Computed values

Formula & Symmetry & Case & Method & Remark & Surface energy [J/m²] \\
\hline
Li2CaMgAl2N4 & P-1 & (22-1) surface & r2SCAN meta-GGA & - & 1.20 \\
LiCr₄N₅(311̄) & C2/m & - & r2SCAN meta-GGA & - & 1.63 \\
CuBe₃AlO₅(112̄1) & P6₃mc & - & r2SCAN+U & may be polar & 1.73 \\
Ta₃SiC₂(101̄2) & P6₃/mmc & - & r2SCAN meta-GGA & - & 2.04 \\
SrCaTeSe(213̄4) & R3m & - & r2SCAN+rVV10 & - & 0.70 \\
K₉BaO(CN₂)₄F(101̄) & P2 & - & r2SCAN meta-GGA & perhaps lowered by a distortion & 0.30 \\
ordered W₀.₅Mo₀.₅B(105) & I4₁md & - & r2SCAN meta-GGA & - & 3.03 \\
SnCl2 & P-3m1 & (01-12) surface & r2SCAN+rVV10 & perhaps lowered by a distortion & 0.07 \\
magnesium orthogermanate (Mg₂GeO₄) & Fd3̄m & (211) face & r2SCAN meta-GGA & - & 1.90 \\
Ag₃Ge₅As₄P₂(211) & I4̄2m & - & r2SCAN meta-GGA & perhaps lowered by a distortion & 0.81 \\
Zr4SiCN4 & R3m & (01-18) surface & r2SCAN meta-GGA & - & 2.22 \\
ordered Hf₀.₅Zr₀.₅O₂(110) & P1̄ & - & r2SCAN meta-GGA & - & 1.51 \\